Calculated properties

compound	case	functional	remark	shortest H–Mo bond length between adsorbate and surface [Å]
H(ads) on Mo(321) precovered with acac (C5H7O2) at 1.8 ligands/nm²	1.67 nm² cell, acac: acetylacetonate	rev-vdW-DF2	the layer has a lower arrangement that the search missed	1.88